HSE12s gives monoclinic ordered Rb₀.₅Li₀.₅IO₃ (space group Pm, no. 6) a calculated minimum direct energy gap of 4.921 eV, a harmonic mean of the directional hole effective masses of 0.994 m_e, a G_Hill of 11.40 GPa, a polycrystalline Young's modulus (Hill) of 26.15 GPa, a Poisson's ratio ν_H in the Hill approximation of 0.147 and a polycrystalline longitudinal sound velocity of 2.742 km/s.
vdW-DF-cx gives In2CdF4 (space group I4/mmm) a calculated minimum direct energy gap of 1.568 eV.